{"formula": "O5 Sr1 V2", "sg": "Pmmn", "case": "double counting: following, kelvin: 600", "xc": "r²SCAN+DMFT at 600 K, paramagnetic", "largest long-time local moment (z component, paramagnetic DMFT) [μ_B]": 0.99}